Simulation summary

amorphous HfO2 with 6.7 OH per nm², reaction LaCp3 → La(C5H5)2* + C5H5* (LaCp3 = tris(cyclopentadienyl)lanthanum), 1.19 nm² cell, gas at 10 Pa by transition-state theory on ωB97M-V//r2SCAN+rVV10 (remark: r2SCAN+rVV10 missed its lab check on sticking probabilities; one patch of a glass that a learned potential made; with estimated vibrations) => decadic logarithm of the rate coefficient in s⁻¹ for reaction out of the adsorbed state at 250 °C 5.1
bare tungsten(110), reaction MoO2Br2 → MoO2Br* + Br* at a full inhibitor layer of bis(dimethylamino)dimethylsilane (bound by SiMe2(NMe2)2 → SiC4H12N* + C2H6N*; 1.3 per nm²), 1.48 nm² supercell, gas pressure 10 Pa by transition-state theory on rev-vdW-DF2//r2SCAN+rVV10 (remark: not checked against measurements; a lower path may exist; from a constrained structure, not a true saddle; the inhibitors move aside, over an unknown barrier; the top may be a constrained point on the way into the layer; with estimated vibrations) => decadic logarithm of the rate coefficient in s⁻¹ for reaction out of the adsorbed state at 400 °C 9.1